BEEF-vdW run on LiNiSO4F (P-1), neutral O interstitial, 32-atom cell finished: net spin magnetisation per cell = 0.001 Bohr magnetons, largest atomic spin magnetic moment = 1.655 Bohr magnetons
PBEsol run on MgInAlO4 (Cm), neutral O vacancy (next to 1 Al, 1 In and 2 Mg), 28-atom cell, from the pure elements finished: defect formation energy = 4.56 eV
HSEsol run on CoGe4NiRu2 (Cm), (010) surface plane, 5.6 Å film (remark: doubtful: it includes the strain energy of another functional's geometry) finished: surface formation energy = 1.93 J/m^2
rMS-RPBEl run on RuCo2Cu (I-4m2), (100) surface, 3.5 Å film finished: magnetic moment per atom = 1.35 μB/atom
mTASK run on Rb2Se5Si2 (C2/c), neutral selenium vacancy defect (Vac_Se) (site 6 of 6), 36-atom cell finished: theoretical maximum gap around the Fermi energy = 4.039 eV, theoretical electronic gap between occupied and empty levels = 4.039 eV
r2SCAN run on Ag2CaIn (P6_3/mmc), (10-10) surface plane, 8.2 Å film finished: ⟨dNN⟩ = 2.892 Å, film thickness t from the outermost nuclear positions = 6.576 Å, minimum atomic pair distance r_min = 2.762 Å
HSE06 run on GeKNO (Pca2_1), (100) surface plane, 8.6 Å film finished: CBM depth below vacuum = 1.83 eV
r2SCAN run on Cu3Pd8 (C2/m), (001) surface plane, 9.4 Å film finished: theoretical E_gap = 0.00 eV
PBEsol run on AlO6RuSr (P312) (remark: doubtful: the moment doesn't fit the electron count, so bands are partly filled on this k-mesh) finished: average DOS within approximately ±0.4 eV of the Fermi level = 0.460 states/eV per atom, spin polarization P close to the Fermi level = 31.01 %, largest atomic spin magnetic moment = 0.484 Bohr magnetons
r2SCAN run on La3YIn4 (P4/mmm), Cd substituting for In (8-fold site), 1 in 16 finished: average DOS within approximately ±0.4 eV of the Fermi level = 0.633 states/eV per atom
LDA run on As2Ga3InN2 (R3m), (11-20) surface plane, 3.6 Å film finished: valence band maximum below the vacuum level = 5.49 eV
GAM run on AuI (Cmcm), sulfur-for-iodine substitution (S_I), 1 in 16 (remark: doubtful: it includes the strain energy of another functional's geometry) finished: energy of substitution = 1.62 eV
PBEsol run on CaGa4Ti2 (I4/mmm) finished: volume = 17.3 A^3/atom
r2SCAN run on Co6MoTi (P4/mmm), iron-for-cobalt substitution (Fe_Co) (next to 8 Co, 2 Mo and 2 Ti), 1 in 24 (remark: doubtful: the reference from which the result counts may be unsound) finished: energy of substitution = -0.66 eV
LDA run on F6IrNa2 (P-31m) finished: largest atomic spin magnetic moment = 0.677 Bohr magnetons
r2SCAN run on AgCs2NbS4 (Fddd), (010) surface plane, 17.6 Å film finished: valence band maximum below the vacuum level = 4.84 eV